Calculated properties

Q: What does r2SCAN ΔSCF give for Be on Ga's site next to Sn on Ga's site in zinc-blende GaAs (space group F-43m) (charge 0, atom: Be with 4 As at 2.29 to 2.30 Å, part of the defect) (remark: such values missed their lab check, which had only other elements; one k-point can split like atoms by about 0.3 eV; functionals differ on Be's initial-state shifts)?
A: The initial-state part of the Be 1s shift (relative to Be on Ga's site at charge -1) is 0.25 eV and the final-state (screening) part of the Be 1s shift (relative to Be on Ga's site at charge -1) is 0.01 eV.

Q: What does r2SCAN ΔSCF give for a defect pair of an interstitial Be atom and substitutional As on the N site in wurtzite GaN (charge +2, atom: Be with 3 N at 1.71 Å and 6 Ga at 2.27 to 2.59 Å, part of the defect) (remark: such values missed their lab check, which had only other elements; functionals differ on Be's initial-state shifts)?
A: The initial-state part of the Be 1s shift (relative to Be on Ga's site at charge -1) is 3.12 eV and the final-state (screening) part of the Be 1s shift (relative to Be on Ga's site at charge -1) is -0.15 eV.